Computed values

Compound  Space group  Case  Functional  Remark  ³⁵Cl isotropic HFCC [MHz]  A_aniso(³⁵Cl) (A∥ = A_iso + 2A_aniso) [MHz]
4H-SiC  P63mc  B on Si's site next to Cl on C's site, 4H polytype, charge -1, spin 1/2, on the hexagonal site of C and the quasi-cubic site of Si, about C1 symmetry, nucleus: Cl with 2 Si at 2.14 to 2.44 Å and 1 B at 2.31 Å, part of the defect, 2.44 Å from the atom with the most spin  HSE06  the isotropic part lacks core polarization; in a test radical the isotropic part was over 25% off the all-electron value  43.1  2.93
β-Ga2O3  No. 12  complex of Cl incorporated on the O sublattice and Li incorporated on the Ga sublattice, charge +1, spin 1, on the Ga site with 4 O at a mean 1.84 Å and the O site with 3 Ga at a mean 1.91 Å, about Cs symmetry, nucleus: Cl with 1 Li at 2.24 Å and 2 Ga at 2.35 Å, part of the defect, 3.01 Å from the atom with the most spin  HSE06  the isotropic part lacks core polarization; in a test radical the isotropic part was over 25% off the all-electron value  1.64  1.79